Calculated properties

DFT-PBEsol gives FeCo2InN (space group P2/m) a density of electronic states g(E) within roughly 0.4 eV on either side of the Fermi level of 1.004 states/eV per atom, a spin polarization P close to the Fermi level of -30.77 % and a maximum spin magnetic moment on a single atom of 1.526 μB.
DFT-r2SCAN predicts that a neutral Ru-on-Cr antisite in CrRu3 (space group Imm2) (36-atom cell) has a density of electronic states g(E) within roughly 0.4 eV on either side of the Fermi level of 0.922 states/eV per atom.
DFT-r2SCAN predicts that Ir substituting for Pd in Pd2In3 (space group P-3m1) (1 in 12) has a density of electronic states g(E) within roughly 0.4 eV on either side of the Fermi level of 0.303 states/eV per atom.
DFT-r2SCAN predicts that EuBi2O4Cl (space group P4/mmm) has a density of electronic states g(E) within roughly 0.4 eV on either side of the Fermi level of 0.121 states/eV per atom, a spin polarization P close to the Fermi level of 99.82 % and a maximum spin magnetic moment on a single atom of 5.879 μB.
DFT-HSE06 predicts that Be₆Nb₈V (space group Pm, monoclinic) (far pair) has a density of electronic states g(E) within roughly 0.4 eV on either side of the Fermi level of 0.766 states/eV per atom.
DFT-PBEsol gives InB4Sb5 (space group Cm) a density of electronic states g(E) within roughly 0.4 eV on either side of the Fermi level of 0.157 states/eV per atom.
DFT (LDA) predicts that Bi₃As₂Se₂ (space group P1̄, triclinic) has a density of electronic states g(E) within roughly 0.4 eV on either side of the Fermi level of 0.305 states/eV per atom.
GAM predicts that Ba₂MgAu (space group R3m, rhombohedral) has a density of electronic states g(E) within roughly 0.4 eV on either side of the Fermi level of 1.026 states/eV per atom.
r²SCAN+SOC gives Mg₅Pt₆Al (space group Immm, orthorhombic) a density of electronic states g(E) within roughly 0.4 eV on either side of the Fermi level of 0.219 states/eV per atom.
r²SCAN+rVV10 gives the S_Se defect (site 1 of 2) in Pd₃CuSe₆ (space group R3, rhombohedral) (1 in 24) a density of electronic states g(E) within roughly 0.4 eV on either side of the Fermi level of 0.419 states/eV per atom.
DFT-HSE06 gives Mn substituting for Al in Ti2AlC MAX phase (space group P63/mmc) (12.5% Mn) a density of electronic states g(E) within roughly 0.4 eV on either side of the Fermi level of 0.300 states/eV per atom, a spin polarization P close to the Fermi level of 1.91 %, a net spin magnetisation per cell of 4.553 μB and a maximum spin magnetic moment on a single atom of 4.488 μB.
r²SCAN+D3(BJ) predicts that Ga substituting for Si (next to 6 Hf and 2 Si) in C49 HfSi2 (space group Cmcm) (12.5% Ga) has a density of electronic states g(E) within roughly 0.4 eV on either side of the Fermi level of 0.164 states/eV per atom.